Calculations on NbSSe (P6_3mc, hexagonal) with PBE+D3(BJ) yield an average volume per atom of 20.1 Å^3/atom.

Calculations on Sn2ZnH6 (I4/mmm) with PET-MAD-S 1.6 (machine-learned potential) yield an average volume per atom of 10.9 Å^3/atom.

Calculations on BiSb (P2/c) with DFT (PBEsol) yield an average volume per atom of 32.4 Å^3/atom.

With PET-OMat-S (machine-learned potential), we obtain for Zn2AuCo (P4/mmm, tetragonal) an average volume per atom of 14.0 Å^3/atom.